First-principles data

Crystal & Symmetry & System & Theory & Remark & me* [m_0] & measured \\
\hline
theta-Al₂O₃ & - & at 2.5 GPa & DFT (PBEsol) & - & 0.37 & - \\
PbHfLaNaO₆ & F4̄3m & - & LAK & doubtful & 0.75 & - \\
α-quartz SiO₂ & P3₂21 & +1.2% biaxial strain in the (0001) plane & r2SCAN+D4 & - & 0.50 & SiO2 (amorphous): electron mass = 0.5 m_e (film, tunnelling effective mass, thermally grown thin oxide, Fowler-Nordheim tunnelling) \\
Al₂BiScO₆ & R3 & +2% biaxial strain in the (0001) plane & r2SCAN meta-GGA & - & 0.61 & - \\
SnSiO₄ & P2₁ & +3% biaxial strain in the (001) plane & DFT (PBEsol) & - & 0.60 & - \\
TiHfSr₂O₆ & I4/m & - & PW91 & doubtful & 0.79 & - \\
8H-ZnS & P6₃mc & +2% biaxial strain in the (0001) plane, other dimensions held & PBEsol+D3(BJ) & - & 0.16 & unstrained ZnS (hexagonal (C6v)): electron mass = 0.28 m_e (single crystal) \\
scheelite HfGeO₄ & - & - & optB88-vdW & - & 0.75 & - \\